Task: estimate the r2SCAN meta-GGA result for a free-standing 3.04 nm thick (100) film of Rh [Fm-3m] (16 atomic layers) (remark: not checked against measurements).
Answer: formation energy per atom relative to the parent bulk crystal at 0 K 0.147 eV per atom and excess energy per unit nominal surface area at 0 K 2.60 J/m^2

Task: estimate the DD-RSH-CAM result for titanium at an interstitial site in cubic BAs [F$\bar{4}$3m, No. 216].
Answer: minimum Ti–B interatomic distance in charge state +2 2.13 angstrom, minimum Ti–B interatomic distance in charge state 0 2.05 angstrom and minimum Ti–B interatomic distance in charge state -1 2.06 angstrom

Q: What does r2SCAN meta-GGA give for an O atom (bonded to 2 Ga and 1 Zn; 2.80 Å from the defect) at an O vacancy (charge +2; the missing O was bonded to 2 In and 1 Ga; nearest metals In at 2.5 Å, In at 2.6 Å, Ga at 2.6 Å, Ga at 3.2 Å and Zn at 3.2 Å) in a-InGaZnO$_{4}$ (cooling rate 3 K/ps) (remark: such values missed their lab check; a learned potential made the glass)?
A: The NQCC C_Q for ¹⁷O is 5.32 MHz and the asymmetry parameter η of the electric field gradient tensor is 0.87.

Q: What does r2SCAN meta-GGA give for an O atom (bonded to 2 Ga and 1 Zn; 3.84 Å from the defect) at an O vacancy holding two H (charge +2; as one H on metal and a hydroxyl; the missing O was bonded to 1 In, 1 Ga and 2 Zn; nearest metals Ga at 1.7 Å, Zn at 2.1 Å, Zn at 2.3 Å, In at 2.8 Å and Ga at 3.5 Å) in a-InGaZnO (In:Ga:Zn = 1:3:2) (remark: not checked against measurements; a learned potential made the glass; without the cell's charged background, about 0.2 eV higher per unit of positive charge; with the core hole its sign may differ)?
A: The initial-state contribution to the O 1s binding energy shift from the average over O atoms in the defect-free film is 0.37 eV and the initial-state oxygen 1s core-electron binding energy minus that of the same atom without the defect is 0.01 eV.

Task: estimate the PBEsol (partly with r2SCAN force constants) + T-matrix and Boltzmann transport result for a strontium-on-indium substitution in bixbyite In$_{2}$O$_{3}$ [Ia$\bar{3}$, No. 206] (In position of site symmetry S$_{6}$, defect charge -1, electron-phonon scattering not included) (remark: the same calculation in r2SCAN missed its lab check on dopants that give free carriers; the defect's scattering is probably a little low).
Answer: phononic thermal conductivity at room temperature with 1 × 10¹⁷ defects per cubic centimeter 12.8 W m⁻¹ K⁻¹, phonon heat conductivity for 1 × 10¹⁸ defects per cubic centimetre at room temperature 12.8 W m⁻¹ K⁻¹, k$_{L}$ (300 K, defect conc. 1e19 cm⁻³) 12.6 W m⁻¹ K⁻¹, κ$_{latt}$(300 K) at a defect concentration of 1×10²⁰ cm⁻³ 11.6 W m⁻¹ K⁻¹ and lattice thermal conductivity at room temperature for a defect concentration of 1 × 10²¹ cm⁻³ 8.67 W m⁻¹ K⁻¹

Task: estimate the DFT-LDA result for GaN in the flat-layer P6_3/mmc-type hexagonal structure (planarity imposed), 16.7% of cation sites occupied by In (σ = 0, single SQS configuration, Ga$_{40}$In$_{8}$N$_{48}$) (remark: not checked against measurements).
Answer: energy referenced to the wurtzite polymorph 457.4 meV per formula unit

Task: estimate the RPBE on rescaled r2SCAN geometries result for a freestanding 0.75-nm-thick (100)-oriented thin film of cubic RuAl [Pm$\bar{3}$m, No. 221] (thickness 5 atomic layers, two Al-terminated surfaces, plus an ordered top-side O adlayer, areal density 5.6 at./nm², T = 300 K, I ∥ [011]) (remark: not checked against measurements).
Answer: ballistic conductance per unit width G/W 5.46 G₀/nm, ballistic electrical conductance divided by cross-section area 0.561 ×10¹⁵ S/m², ballistic conductance per unit area relative to bulk 0.422, ratio of electrical conductivity to that of the bulk for a common constant relaxation time 0.326 and ballistic conductance normalized to the clean-film value in the same crystallographic direction 1.21

Task: estimate the r2SCAN+rVV10 result for the etch step Cl2(g) → Cl (near the surface, with no covalent bond to it) + Cl (on a further Si), with none of the surface's bonds parted (the first reaction of Cl2 near the Si-Ge back bond of (*Ge)SiCl3; once the site has reacted with 2 Cl2; Ge in place of three of the site's Si neighbours) on dimer-reconstructed Si(100)-(2×1) surface with each dimer atom capped by one Cl (1.18 nm² supercell) (remark: this method missed its lab check on barriers; a higher saddle may lie on the way; another bond may react more easily; includes the strain of a crowded layer).
Answer: intrinsic activation energy (relative to the adsorbed reactant) 1.24 eV, apparent activation barrier relative to the separated reactants 1.04 eV and overall activation energy, taken as the largest climb from any state to a later one 1.24 eV

Task: estimate the rev-vdW-DF2 result for surface decomposition of AlH(CH$_{3}$)I* to Al(CH$_{3}$)I* + H* on the Al termination of θ-CuAl$_{2}$(001).
Answer: length of the breaking Al-H bond in the transition state 3.45 angstrom, ν‡ (magnitude of the imaginary frequency, fixed slab) 360 1/cm, net charge on the adsorbate at the saddle point (Bader partitioning) -0.61 e and zero-point energy contribution to the forward activation barrier -0.06 eV

Task: estimate the RPBE result for a 5-atom Pt cluster on TiN(111), with a full layer of NH in the places of the next N (lowest form found, unreacted with the surface) (remark: the same calculation in r2SCAN+rVV10 missed its lab check; a larger cell may hold a lower, longer shape; rests on an intact structure that is metastable against reacting with the surface; an idealized termination).
Answer: energy per atom to break the cluster up completely into isolated adatoms on the surface 1.57 eV, E_(N−1) + E$_{1}$ − E$_{N}$ (adsorbed clusters and isolated adatom) 2.69 eV, energy per metal atom referenced to the bulk phase of the metal 1.82 eV, E$_{b}$ = (E$_{slab}$ + n E$_{atom}$ − E$_{cluster}$/slab)/n 3.01 eV and splitting energy into 3-atom + 2-atom adsorbed clusters 2.24 eV

Q: What does ωB97M-V//ωB97X-D3(BJ) give for the gas-phase dissociative ionization e⁻ + IrCp(CO)2 → IrCp(CO) + CO⁺ + 2 e⁻ (remark: not checked against measurements; a ground state's spin is unsure)?
A: The thermodynamic threshold energy at 0 K is 17.03 eV.

Q: What does DD-r2SCAN + one-dimensional multiphonon theory with HSE06 coupling give for S on O's site in monoclinic ZrO2 [P21/c] (on the O site with 3 Zr neighbours at a mean 2.09 Å, net spin 0 μB at charge +6 and 1 μB at charge +5, in a metastable form at charge +5) (remark: it has rearranged away from the named sites; one charge is never the lowest (negative U); an unsure charge correction; from an extrapolated curve; near or past the s-wave limit, so it only shows fast capture; such values missed their lab check badly, and real capture can be far faster)?
A: The σ$_{n}$ (direct multiphonon, 300 K, q = +6) is 1.8e-14 cm².

Task: estimate the PBEsol ΔSCF on r2SCAN+rVV10 geometries result for a surface Si atom (bonded to Cl, Si and 2 Ge; 2.1 Å below the surface's top heavy atom; one of 2 alike) of Si0.5Ge0.5(100)-(2×1), with one Cl on each dimer atom (remark: one random arrangement of the alloy).
Answer: vacuum-referenced Si 2p3/2 core-level binding energy calibrated against one experimental peak 106.05 eV and XPS chemical shift of Si 2p3/2 from the substrate component 0.69 eV

Q: What does r2SCAN meta-GGA give for Al$_{0.67}$Sc$_{0.33}$N (wurtzite), La content 12.5% of cation sites (σ = 0, single SQS configuration, Al$_{26}$Sc$_{16}$La$_{6}$N$_{48}$)?
A: The static relative permittivity ε$_{r}$ normal to c at constant strain is 12.13 and the static dielectric constant along c at fixed strain is 15.89.

Task: estimate the RPBE on r2SCAN geometries result for interstitial Al in MoC [P-6m2] (remark: not checked against measurements).
Answer: impurity formation energy of Al with μ_Al = E$_{bulk}$(Al) 5.58 eV

Q: What does rev-vdW-DF2 give for an adlayer of EtCp on Si-terminated CoSi2(111) (supercell area of 1.12 nm²) (remark: the surface itself rearranges; the thin slab's top layer has slid)?
A: The work function of the adsorbate-covered surface at 4.5 per nm² is 3.92 eV and the mean net charge per adsorbate from Bader analysis, coverage 4.5 per nm² is -0.95 e.

Task: estimate the r2SCAN+rVV10 result for dichlorobis(cyclopentadienyl)hafnium adsorbed on a full inhibitor layer of (dimethylamino)trimethylsilane (bound by SiMe3(NMe2) → SiC5H14N* + ½ H2; 1.9 per nm²) on clean (0001) facet of Ru (surface cell area 1.57 nm²) (remark: not checked against measurements).
Answer: E$_{ads}$ of the molecule (negative = bound) -0.57 eV

Task: estimate the transition-state theory on HSE06-D3(BJ)//r2SCAN+rVV10 result for HfCl4 adsorbed on a full inhibitor layer of 1,2-ethanedithiol (bound by ethanedithiol + NH2* → C2H5S2* + NH3; 3.4 per nm²) on amorphous Si$_{3}$N$_{4}$, surface groups: 4.3 NH$_{2}$/nm² + 4.3 NH/nm² (in-plane cell area 1.16 nm², pressure of the gas 10 Pa) (remark: not checked against measurements; one patch of a glass that a learned potential made; the reference layer relaxed to a lower form; the slab has a lower form; with estimated vibrations).
Answer: log10 of the equilibrium fractional coverage by the intact molecule at 250 °C, ignoring reactions -1.4

Q: What does optB88-vdW//rev-vdW-DF2 give for the reaction Mo(CH3C(CH2)(CH3)N)* → Mo* + CH3C(CH2)(CH3)N* on Si-terminated hexagonal MoSi2(10-11) (remark: the same calculation in rev-vdW-DF2 missed its lab check; the saddle has no imaginary mode on a rigid slab; the surface itself rearranges; the barrier may be too low, as DFT didn't follow the whole path; a much lower path may exist)?
A: The forward activation barrier from the adsorbed reactant is 1.46 eV.

Task: estimate the ωB97M-V/SMD//B3LYP-D4 result for the transition state in the aqueous cleavage of the Si-O bond of Si(CH3)3-OH (a cluster model of a low-k organosilicate) by HF2⁻ (3 further explicit waters, etchant at 1 mol/L, direct path with no adduct; at this point: Si-F forms, Si-O breaks and H transfer).
Answer: WBI of the Si–O bond to the leaving group 0.54, IAO charge on the central Si atom 1.55 e, IAO partial charge of the leaving oxygen atom -0.81 e and WBI(Si–F, forming) 0.15

Task: estimate the r2SCAN + Boltzmann transport with a constant mean free path result for orthorhombic IrCuAl$_{2}$ [Cmme, No. 67] (r²SCAN geometry, a < c < b setting) (remark: not checked against measurements).
Answer: transverse Lorentz-force magnetoresistance Δρ/ρ (mean over three axes, B × MFP = 100 T nm) 0.90 %, transverse Lorentz-force magnetoresistance Δρ/ρ (mean over three axes, B × MFP = 1000 T nm) 44 %, longitudinal orbital MR (three-axis average, field × mean free path = 100 T nm) 0.38 % and longitudinal orbital MR (three-axis average, field × mean free path = 1000 T nm) 9.0 %

Q: What does HSE06-D3(BJ)//r2SCAN+rVV10 give for the reaction Al(hfac)2* + Hhfac(g) → Al(hfac)3* + H* (on O) at a top Al atom (originally bonded to 3 O) on clean surface of amorphous Al$_{2}$O$_{3}$ (1.11 nm² supercell) (remark: not checked against measurements; a state may be metastable; crowded by its periodic images; one patch of a glass that a learned potential made)?
A: The reaction energy for uptake of the ligand is -1.08 eV.

Task: estimate the DD-r2SCAN result for a gold-on-silicon substitution in alpha-quartz SiO$_{2}$ (net magnetization 1 μB (q = 0), 0 μB (q = -1)) (remark: such barriers missed their lab check, and real ones can be far lower).
Answer: hole capture barrier from Marcus theory (initial charge state -1) 1.40 eV

Task: estimate the r2SCAN+rVV10 result for N2 adsorbed on Ir(111), with a quarter layer of O in fcc hollows (2×2) (coverage 0.98 per nm², intact).
Answer: surface preparation energy (distortion to the adsorption geometry) 0.15 eV, ΔE$_{def}$ of the adsorbate 0.02 eV, interaction energy of adsorbate and substrate frozen in their adsorbed geometries -1.01 eV, non-local van der Waals contribution to the adsorption energy -0.19 eV, ZPE change on adsorption 0.07 eV and highest normal-mode wavenumber of the adsorbate in the harmonic approximation 2245 1/cm

Q: What does ωB97M-V//ωB97X-D3(BJ) give for the gas-phase dissociative ionization e⁻ + Si(allyl)H3 → SiH3 + allyl⁺ + 2 e⁻ (remark: not checked against measurements)?
A: The thermodynamic threshold energy at 0 K is 11.11 eV.

Q: What does DD-RSH-CAM give for Sn on Ge's site in diamond-cubic Ge [Fd-3m] (remark: this method missed its lab check)?
A: The only stable charge state is 0.00 e.

Task: estimate the B2GP-PLYP-D3(BJ)//ωB97X-D3(BJ) result for the gas-phase dissociative electron attachment e⁻ + HfCpH3 → HfH3 + Cp⁻ (remark: not checked against measurements).
Answer: thermodynamic threshold energy at 0 K 3.28 eV

Q: What does r2SCAN meta-GGA give for the complex formed by a carbon-on-oxygen substitution and a barium-on-hafnium substitution in m-HfO$_{2}$ (charge +2, at a 3-fold site of O, C1 symmetry, local vibrational mode: the highest of 3, mainly a stretch of O-C) (remark: the structure may be metastable in r2SCAN)?
A: The fractional contribution of the defect's carbon atom to the kinetic energy of the mode is 0.61, the fractional contribution to the kinetic energy of the mode from one oxygen atom located 1.29 Å from the defect carbon is 0.35 and the fractional contribution to the kinetic energy of the mode from one oxygen atom located 1.33 Å from the defect carbon is 0.03.

Task: estimate the transition-state theory on r2SCAN+rVV10 result for the reaction Si-O + H2 → Si-H + H-O of one molecule with one Si-O bond in a-SiO$_{2}$ with OH:Si = 1:6 (Si$_{36}$O$_{75}$H$_{6}$ cell) (a single typical 1.62 Å bond between the attacked Si (bound to 4 O) and the leaving O (bound to 2 Si, bond angle 131°)) (remark: not checked against measurements; the glass is a bond-switching model; may be several orders of magnitude too high; no tunnelling or back reaction).
Answer: log10 rate coefficient (s⁻¹, molecule already at the bond, 25 °C) -24.3 and log10 per-bond rate (s⁻¹, equilibrated with 1 bar of gas, 25 °C) -39.2

Q: What does HSE06 on r2SCAN+rVV10 geometries give for m-Hf$_{0.5}$Zr$_{0.5}$O$_{2}$ (space group P21/c) with substitutional Al at 6.25% and Y at 6.25% of cation sites plus charge-compensating vacancies at 3.12% of O sites (σ = 0, single SQS configuration, Hf$_{14}$Zr$_{14}$Al$_{2}$Y$_{2}$O$_{62}$) (remark: not checked against measurements)?
A: The E$_{HOMO}$ − E$_{HOMO}$(polar Pca2_1 phase), anion-aligned is 0.08 eV and the CBM position referenced to the CBM of the polar Pca21 phase, using anion alignment is 0.22 eV.

Q: What does r2SCAN+rVV10 give for boron at an interstitial site in alpha-GeSe [Pnma, No. 62] (remark: this charge state isn't settled)?
A: The minimum B–Se interatomic distance in charge state +3 is 2.08 angstrom, the minimum B–Se interatomic distance in charge state +1 is 2.06 angstrom and the minimum B–Se interatomic distance in charge state 0 is 2.06 angstrom.

Task: estimate the ωB97M-V//ωB97X-D3(BJ) result for the gas-phase reaction SnF$_{3}$I⁻ → SnF$_{3}$ + I⁻ (remark: not checked against measurements).
Answer: dissociation energy at 0 K 2.13 eV